Crystal	Space group	System	Theory	Result	measured
Al6AuCo	#187	-	EAM (force field)	lowest zone-centre optic mode frequency (negative when imaginary) 14.98 cm⁻¹	-
NaMgAs	P4/nmm	+2.4% biaxial strain in the (001) plane, other dimensions held	SevenNet-0+D3(BJ) (machine-learned potential)	lowest zone-centre optic mode frequency (negative when imaginary) 82.40 cm⁻¹	-
Lu2Sc6CN	#225	-	PBE	lowest zone-centre optic mode frequency (negative when imaginary) 59.39 cm⁻¹	-
Bi2STe2	-	sheet	MACE-MPA-0 (machine-learned potential)	lowest zone-centre optic mode frequency (negative when imaginary) 37.47 cm⁻¹	-
InGaPAs	P3m1	+2.4% biaxial strain in the (0001) plane, other dimensions held	PET-OMAD-S (machine-learned potential)	lowest zone-centre optic mode frequency (negative when imaginary) 55.34 cm⁻¹	-
MoSTe	#160	2 GPa	PBE+D3(BJ)	lowest zone-centre optic mode frequency (negative when imaginary) 163.6 cm⁻¹	-
tetragonal ZrO2	-	+2.4% [110] uniaxial strain	PBEsol	lowest zone-centre optic mode frequency (negative when imaginary) 87.18 cm⁻¹; average electronic part of the relative permittivity 5.612; long-wavelength index of refraction (isotropic average) 2.369	ZrO2 (tetragonal, P42/nmc): refractive index 2.05 (film, visible region, approximate); unstrained ZrO2 (tetragonal, P42/nmc): electronic permittivity 4.9 (orientation average)
MoSSe	P-6m2	-2% biaxial strain in the (0001) plane	PBE+D3(BJ)	lowest zone-centre optic mode frequency (negative when imaginary) 36.14 cm⁻¹	-
LaH2	#225	in the unit cell of LuH2	PBEsol	lowest zone-centre optic mode frequency (negative when imaginary) 1242 cm⁻¹	-
Ag2Li	#191	-	PBE+D3(BJ)	lowest zone-centre optic mode frequency (negative when imaginary) -64.16 cm⁻¹	-
Al3PAsSb	#156	-	PET-OMat-S (machine-learned potential)	lowest zone-centre optic mode frequency (negative when imaginary) 55.24 cm⁻¹	-
Sn2HfBa3O9	#123	-	SevenNet-l3i5 (machine-learned potential)	lowest zone-centre optic mode frequency (negative when imaginary) 71.16 cm⁻¹	-
TiCu2MgO4	#187	-	PET-OMat-S (machine-learned potential)	lowest zone-centre optic mode frequency (negative when imaginary) 54.24 cm⁻¹	-
CdNa2Ge	#216	-	PET-MAD-S 1.6 (machine-learned potential)	lowest zone-centre optic mode frequency (negative when imaginary) 108.7 cm⁻¹	-
MoSeTe	#164	under biaxial strain of +3% in the (0001) plane	PET-OMAD-S+D3(BJ) (machine-learned potential)	lowest zone-centre optic mode frequency (negative when imaginary) 33.48 cm⁻¹	-
Al2Sc3InN6	#8	-	PET-MAD-S 1.6 (machine-learned potential)	lowest zone-centre optic mode frequency (negative when imaginary) 136.9 cm⁻¹	-
In4As3P	#215	-	r2SCAN	lowest zone-centre optic mode frequency (negative when imaginary) 55.75 cm⁻¹	-
NbAl2	#191	-	RPBE	lowest zone-centre optic mode frequency (negative when imaginary) 105.3 cm⁻¹	-
In2AsP	#115	under biaxial strain of +2.4% in the (001) plane	r2SCAN	lowest zone-centre optic mode frequency (negative when imaginary) 63.41 cm⁻¹	-
CdI2-type HfSe2	-	under biaxial strain of +0.5% in the (0001) plane	vdW-DF2	lowest zone-centre optic mode frequency (negative when imaginary) 64.58 cm⁻¹	-
WSnO5	#6	-	PET-OMat-S (machine-learned potential)	lowest zone-centre optic mode frequency (negative when imaginary) 51.18 cm⁻¹	-
Ge4S5Se2Te	#8	-	PET-OMat-S (machine-learned potential)	lowest zone-centre optic mode frequency (negative when imaginary) 39.74 cm⁻¹	-
TeSe	#154	under biaxial strain of -1.6% in the (0001) plane	PET-OMat-S+D3(BJ) (machine-learned potential)	lowest zone-centre optic mode frequency (negative when imaginary) 41.62 cm⁻¹	-
AlInSb2	#156	-	r2SCAN	lowest zone-centre optic mode frequency (negative when imaginary) 39.92 cm⁻¹	-